r2SCAN molecular dynamics gives a knocked-on silicon atom in SiO2 (α-quartz form, 0 K, 180-atom system, knock-on in the [-0.06 -0.94 1 0.29] direction of an atom with 4 bonded O neighbours, aimed 48° away from one, initial line of flight missing the O site 1.1 Å ahead by 1.2 Å) a greatest kinetic energy of any other atom (after a recoil of 35.7 eV) of 2.7 eV. r2SCAN molecular dynamics gives a knocked-on carbon atom in SiC (F-43m) (primary knock-on atom with 4 bonds to Si, directed along [-0.2 -1 -0.57], 29° from head-on with a bonded neighbor, aimed 0.9 Å wide of the Si atom 1.6 Å ahead, 184-atom system at 0 K) a greatest kinetic energy of any other atom (after a recoil of 88.7 eV) of 37.6 eV. r2SCAN molecular dynamics predicts that a recoiling As atom in InGaAs2 (CuAu-ordered zinc blende structure, bonded to 2 Ga and 2 In, 144-atom cell at 0 K, kicked along [0.53 -1 -0.79], 57° from pointing at a bonded neighbour, on a line that passes 1.5 Å from the In atom 4.7 Å ahead) has a greatest kinetic energy of any other atom (after a recoil of 6.91 eV) of 0.4 eV, a greatest kinetic energy of any other atom (after a recoil of 8.29 eV) of 0.7 eV, a greatest kinetic energy of any other atom (after a recoil of 9.95 eV) of 0.9 eV, a greatest kinetic energy of any other atom (after a recoil of 10.9 eV) of 0.9 eV and a greatest kinetic energy of any other atom (after a recoil of 11.9 eV) of 0.4 eV. r2SCAN molecular dynamics predicts that a knocked-on boron atom in BN (hexagonal BN structure, atom with 3 N neighbours, 192 atoms at 0 K, lattice from r2SCAN+rVV10, recoil direction [0.37 -1 0.63 0.62] (58° from a bond), passing 0.6 Å from the N atom 4.1 Å along the path) has a greatest kinetic energy of any other atom (after a recoil of 11.9 eV) of 1.3 eV, a greatest kinetic energy of any other atom (after a recoil of 14.3 eV) of 1.5 eV, a greatest kinetic energy of any other atom (after a recoil of 17.2 eV) of 1.6 eV, a greatest kinetic energy of any other atom (after a recoil of 18.8 eV) of 1.5 eV, a greatest kinetic energy of any other atom (after a recoil of 20.6 eV) of 2.2 eV and a greatest kinetic energy of any other atom (after a recoil of 22.6 eV) of 2.5 eV.